DFT results

compound; symmetry; theory; static relative permittivity ε_r screening a point charge
chalcopyrite AlGaP2; -; DFT (r2SCAN); 10.4
triclinic GeK2Se3; P-1; r2SCAN+rVV10; 7.4
monoclinic Ca2S5Sb2; P21/c; r2SCAN+rVV10; 14.9
orthorhombic CuK2NbSe4; Fddd; DFT (r2SCAN); 8.5